Co in an interstitial position (Co_{i}) in Ru2Ge3 (P-4c2, No. 116) was studied in r2SCAN, where its binding energy of one added Co atom equals -1.67 eV, its volume that one added Co atom takes up equals 10.7 Å³ and its change of the cell's net moment with one Co atom added equals 1 μB.